DFT results

HISS run on alpha-quartz SiO2, complex formed by S replacing O and an interstitial H atom, total spin moment of 0 μB in the +1 charge state and 1 μB in the 0 charge state, with a metastable structure in the 0 charge state (remark: one charge is never the lowest (negative U)) finished: mass-weighted structural difference ΔQ = (Σ mi ΔR_i²)^½ between charge states +1 and 0 = 2.56 amu^½ Å, maximum ionic displacement between the +1 and 0 charge states = 1.47 Å
r2SCAN+rVV10 run on layered hexagonal (held flat) Al0.75Sc0.25N with Si on 6.25% of the cation sites and compensating vacancies on 2.08% of the cation sites, clamped to the wurtzite phase's (0001) plane at -1% biaxial strain, one quasi-random Al32Sc12Si3N48 cell finished: crystal volume per cation-sublattice site = 19.96 Å^3, c-to-a ratio = 1.433, (σxx + σyy)/2 with z along the plane normal, tensile positive = -30.7 GPa
DFT (r2SCAN) run on Hf on Ti's site in amorphous Ru50Ti50, mean over sites (remark: a learned potential made the glass) finished: QB(Hf) = 1.35 e, QTAIM atomic volume of Hf = 13.3 Å^3, magnetic moment of Hf = 0 Bohr magnetons, separation of the hafnium atom from its closest neighbor = 2.57 Å
PBEsol on r2SCAN+rVV10 geometries run on a shorted capacitor of polar (Pca21) Hf0.5Zr0.5O2 (001) between Si-ended CoSi2(001) electrodes, 8 cation planes thick, ordered alloy, fluorite-type CoSi2 strained to fit the film, abrupt single-domain model, polarization counted from cubic fluorite, with 1/2 O added for each outermost cation at its top interface, polarized toward the top interface (remark: not checked against measurements; the electrode is strained by up to 5.1%) finished: change in the top electron barrier on going from the stoichiometric to the off-stoichiometric interface = -0.40 eV
r2SCAN with semicore states run on amorphous In-Zn oxide (In:Zn = 1:5), O atom (bonded to 2 In and 3 Zn at 2.10 to 2.41 Å), defect-free, quenched sample 6 (remark: such values missed their lab check; a learned potential made the glass) finished: ¹⁷O quadrupole coupling constant (C_Q) = 1.46 MHz
r2SCAN+rVV10 run on shorted metal/Al0.75Y0.25N/metal structure ((0001)-oriented wurtzite film, Zr(0001) electrodes), single-domain film of 8 cation layers, zigzag-chain ordering of the minority cation, hcp Zr coherently strained to the film (remark: not checked against measurements; an interface reacted; a band edge is near the Fermi level in r2SCAN+rVV10, so carriers may spill into the film) finished: bulk-normalized out-of-plane polarization at the film's midplane = 104 %
r2SCAN+rVV10 + harmonic transition-state theory on rescaled r2SCAN geometries and vibrations run on tungsten carbide (WC) [P-6m2], interstitial Ar (Ar_{i}) diffusion, Ar sitting on an C site, C displaced, along the slowest direction (small anisotropy) (remark: not checked against measurements; the small cell strains the interstitial, raising its energy; the small cell strains the saddle, raising its energy; most of the impurity would be trapped at vacancies, so a measured diffusivity would be lower) finished: log₁₀[D(100 °C)/(m² s⁻¹)] = -47.1, log₁₀[D(400 °C)/(m² s⁻¹)] = -29.3, log₁₀[D(800 °C)/(m² s⁻¹)] = -21.0, diffusion Ea (local Arrhenius slope, 400 °C) = 2.97 eV, log10 D0 (D0 in m²/s, T = 400 °C) = -7.0
LAK on r2SCAN geometries run on amorphous oxide with a metal composition of In:Ga:Zn = 3:2:1, O atom (bonded to 1 In and 2 Ga at 1.84 to 2.15 Å), sample 8, generated by quenching, no defect introduced (remark: such values missed their lab check; a learned potential made the glass) finished: ¹⁷O quadrupole coupling constant (C_Q) = 5.08 MHz
r2SCAN-D4/SMD//B3LYP-D4 run on the aqueous cleavage of the Si-O bond of Si(OH)3-OH by acid hydrolysis with H3O⁺, 6 further explicit waters, etchant at 1 mol/L, an alternative to the lowest path found, associative path (remark: this method missed its lab check; probably too high, as the hydronium must stay beside the bond) finished: Gibbs free energy barrier at 25 °C (largest rise from the reactants or any preceding minimum) = 57.1 kJ/mol
DFT (r2SCAN) run on amorphous InZnO_x (In/Zn = 5/1), O atom (bonded to 3 In and 1 Zn; 3.86 Å from the defect) at an O vacancy holding one H (charge -1; as H on metal; the missing O was bonded to 4 In; nearest metals In at 1.7 Å, In at 2.4 Å, In at 2.4 Å, In at 2.8 Å and Zn at 3.4 Å) (remark: not checked against measurements; a learned potential made the glass; metals trap two of the electrons, and in HSE06 such forms are almost never as stable as charge +1; without the cell's charged background, about 0.2 eV higher per unit of positive charge; with the core hole its sign may differ) finished: O 1s BE shift (initial state only) vs. mean O BE of the defect-free film = -0.06 eV, O 1s binding energy shift in the initial-state approximation, relative to the same atom without the defect = 0.09 eV
RPBE ΔSCF on r2SCAN+rVV10 geometries run on bare Co(0001), Pt atom (bonded to 7 C) of intact adsorbed Pt(MeCp)Me3, coverage 1.19 per nm² (remark: not checked against measurements; at best metastable, as a reacted form is lower; a charge-transfer final state, so the main line may lie higher; less sure for a transition metal in a compound) finished: core-level Pt 4f7/2 binding-energy shift (relative to Pt bonded to 8 C in gaseous Pt(MeCp)Me3, after adding the adsorbate-free surface's work function) = -0.72 eV
HSE06 on r2SCAN geometries run on amorphous InZnO_x (In/Zn = 1/1), In atom (neighbours O at 2.13, 2.19, 2.20, 2.23 and 2.26 Å; H at 1.95 Å; nearest metal Zn at 3.07 Å; 1.95 Å from the defect) at an O vacancy holding one H (charge -1; as H on metal; the missing O was bonded to 3 In; nearest metals In at 2.1 Å, In at 2.2 Å, In at 2.3 Å, Zn at 3.1 Å and Zn at 3.2 Å) (remark: such values missed their lab check, which had only other elements; a learned potential made the glass; it may ionize in a larger cell; metals trap two of the electrons, and in HSE06 such forms are almost never as stable as charge +1) finished: ¹¹⁵In NMR quadrupolar coupling parameter C_Q = -136 MHz, η (EFG) = 0.64
DFT (PBEsol) run on supported Ta_6 cluster on NH2- and NH-covered β-Si3N4(10-10) (4.5 and 4.5 per nm², respectively), lowest-energy geometry found, no chemical reaction with the support (remark: the same calculation in r2SCAN+rVV10 missed its lab check; rests on an intact structure that is metastable against reacting with the surface; a cluster reacted with the surface in this method; the flat form isn't level) finished: energy gain per atom on clustering of isolated adatoms (positive if clustering is favourable) = 4.11 eV, formation energy per atom relative to the bulk metal = 2.79 eV, mean adsorption energy per atom relative to free atoms (positive = exothermic) = 6.14 eV, dissociation energy into adsorbed 3-atom and 3-atom clusters = 5.54 eV
RPBE//rev-vdW-DF2 run on (CH3)3CN-precovered Mo(110) (2.9 (CH3)3CN per nm²) with adsorbed CH3CH(CH3)OH, surface cell area 1.75 nm² (remark: the same calculation in rev-vdW-DF2 missed its lab check on clean surfaces) finished: E_ads (negative if bound) = 0.95 eV
DFT (r2SCAN) run on amorphous InGaO_x (In/Ga = 1/2), O atom (bonded to 1 In and 2 Ga; 2.80 Å from the defect) at an O vacancy holding two H (charge 0; as two H on metals; the missing O was bonded to 3 Ga; nearest metals Ga at 1.9 Å, Ga at 2.3 Å, Ga at 2.4 Å, Ga at 2.9 Å and Ga at 3.0 Å) (remark: such values missed their lab check; a learned potential made the glass) finished: ¹⁷O quadrupole coupling constant (C_Q) = 5.31 MHz, η (EFG) = 0.38
DFT (PBEsol) run on 2H-WS2 [P63/mmc], complex formed by N replacing S and an interstitial H atom, 2H polytype, at the measured lattice, charge 0, C3v symmetry, local vibrational mode: the highest of 4, mainly a stretch of N-H finished: harmonic wavenumber ν̃ = 3358 1/cm